Calculated properties

formula  symmetry  system  theory  remark  result
a-InGaZnO₄ surface at a coverage of 6.9 OH/nm²  -  band of the antisymmetric Zn-O stretch of O bonded to two Zn and Zr (one mode per cell) at the reacting site before the step O-ZrCl3* + H2O → O-ZrCl2(OH)* + HCl (earlier: ZrCl4 binds at O-H and loses Cl as HCl), lateral cell size 1.2 nm²  GGA-PBEsol  not checked against measurements; one small patch, and a learned potential made the glass; other bonds also changed, which the equation doesn't show; less sure, as it couples to atoms that were held; rough, from few k-points  in-plane infrared intensity Ix + Iy per cell 70 km/mol
abstraction RhH(CO)₄(g) + O(g) → Rh(CO)₄(g) + OH(g)  -  -  ωB97X-D3(BJ)  -  q_Hirshfeld(Rh) in product 1 0.12 e; interatomic distance R(O-H) of the newly created bond in the second product 0.98 Å; MBO(O–H) for the new bond in the second product 0.99; Hirshfeld charge of the oxygen atom in the second product -0.17 e
gas-phase reaction of SiH₂(CH₃)(N(CH₃)₂) and SiH₄ yielding SiH₃N(CH₃)₂ and SiH₃CH₃  -  -  PW6B95-D3(BJ)//ωB97X-D3(BJ)  not checked against measurements  enthalpy of activation at 298 K (singlet pathway, from separated reactants) 243.1 kJ mol⁻¹
TaSi2  P6222  N trapped at a vacancy of Si, N next to 1 Si and 2 Ta, including the vacancy's formation, N taken from NH3 with release of H2, removed Si referred to the pure element  RPBE on rescaled r²SCAN geometries  not checked against measurements  solution energy without ZPE correction 3.61 eV; solution energy E_sol with r²SCAN ZPE 3.20 eV
Co transport along the (101̄3)/[12̄10] symmetric tilt grain boundary in hexagonal close-packed Ru  -  -  RPBE  the same calculation in r2SCAN missed its lab check  sum of migration energy along [12̄10] and any defect formation energy 2.91 eV; sum of migration energy along [303̄2̄] and any defect formation energy 4.41 eV; minimum activation energy over directions, referenced to bulk diffusion -1.68 eV; Ea,gb(min) − Ea,bulk + ΔE_seg -1.94 eV
(101) surface of α-cristobalite SiO₂ with a single-silanol density of 4.9 nm⁻²  -  C atom (in a molecule with no bond to the surface; bonded to 2 H, N and C; one of 2 alike) of intact adsorbed HNEt2, at a coverage of 0.61/nm²  r²SCAN ΔSCF on r²SCAN+rVV10 geometries  its lab check passed, but had no case like this; at best metastable, as a reacted form is lower  BE(C 1s) relative to E_vac of the surface prior to adsorption (single-line experimental calibration) 291.43 eV
wurtzite gallium(III) nitride  -  Ca(Ga)–S(N) center, total magnetization (μB): 1 for q = +1, 0 for q = 0  HISS  such values missed their lab check  PL band width W(0 K) for electron capture by the +1 state 0.44 eV
amorphous In-Ga-Zn oxide (In:Ga:Zn = 5:1:6)  -  O atom (bonded to 1 Ga and 2 Zn; 3.09 Å from the defect) at an O vacancy (charge +2; the missing O was bonded to 3 In and 1 Ga; nearest metals In at 2.4 Å, In at 2.5 Å, Ga at 2.6 Å, In at 2.8 Å and Zn at 3.4 Å)  r2SCAN meta-GGA  such values missed their lab check; a learned potential made the glass  ¹⁷O quadrupolar coupling constant C_Q 5.34 MHz; asymmetry parameter of the nuclear quadrupole interaction 0.47
C2H4 adsorbed on bare β-Ga2O3(010)  -  coverage 0.73 per nm², intact  r²SCAN+rVV10  the surface is metastable, as it has a lower form; a bond of the surface opens  ΔE_ads (negative means binding) -1.93 eV
the reaction CH3CH(CH3)OH* → CH3CH(CH2)OH* + H* on Ir(111) precovered with 2.9 PF3 per nm²  -  1.03 nm² cell  rev-vdW-DF2  this method missed its lab check on clean surfaces' barriers  energy barrier for the surface reaction from the adsorbed initial state 0.70 eV; change in transition-state energy from the clean surface, with both energies relative to the gas -0.04 eV
outward diffusion of H at the Si-terminated C49-TiSi2(021) surface  -  axes a < c < b, the most weakly bound atom of an adsorbed layer of 9.8 H atoms/nm² (8 per cell), with the others left on the surface, from its most stable site 2.37 to 4.73 Å deep to that up to 2.37 Å deep, no tunneling  BEEF-vdW + harmonic transition-state theory on rescaled rev-vdW-DF2 geometries and vibrations  not checked against measurements; the real surface would probably be partly covered by its own adatoms; metastable, as a structure with another adatom moved lies lower; a lower minimum on the inner side makes the barrier from there higher; the saddle leads to a state with another adatom moved  log10 of the rate coefficient in 1/s at 200 °C 13.0; log10 of the rate coefficient in 1/s at 300 °C 13.1; log10 of the rate coefficient in 1/s at 400 °C 13.1
germanium-I  -  Ga(Ge)–Sb(Ge) center, at the measured lattice, charge 0, atom: Sb with 1 Ga at 2.61 Å and 3 Ge at 2.61 Å, part of the defect  r2SCAN meta-GGA  -  ground-state Bader charge of Sb -0.08 e